First-principles data

Calculations on the recoil ejection of Hf from the surface of rearranged form of bare monoclinic HfO2(001), then modified (O replaced by 2 F: 0.9 per nm²) (kick along the outward normal to the Hf atom, which has 5 Hf-O and 1 Hf-F bonds to the surface and lies 1.20 Å below the highest atom, 1.06 nm² cell at 0 K, one trajectory after a recoil of 18.36 eV, the departing fragment being the kicked atoms with any ligands that hung on them, less any that have broken away) with r²SCAN molecular dynamics yield a greatest force pulling the departing fragment back of 6.34 eV/Å and a rise of the departing fragment at the greatest force of 2.70 Å.